MnNi$_{2}$Pt$_{8}$ [C2/m]; r²SCAN; 3d-projected electron count per Mn site in the occupied bands: 5.5; band center ε_3d − E$_{F}$ of occupied Mn states: -2.85 eV; 3d-projected electron count per Ni site in the occupied bands: 8.7; band center ε_3d − E$_{F}$ of occupied Ni states: -2.15 eV; 5d-projected electron count per Pt site in the occupied bands: 9.0; band center ε_5d − E$_{F}$ of occupied Pt states: -3.49 eV
Al$_{2}$Co$_{6}$Y$_{3}$ [Im$\bar{3}$m]; r²SCAN; volume per atom: 16.1 Å³/atom
Au$_{9}$Pd$_{2}$Pt [P4/mmm]; r²SCAN; ρ × λ (worst axis): 11.3 ×10⁻¹⁶ Ω m²
AgLaPbTe$_{3}$ [P2$_{1}$/m]; r²SCAN+rVV10; calculated minimum direct energy gap: 1.57 eV; calculated E$_{g}$ (with SOC): 1.28 eV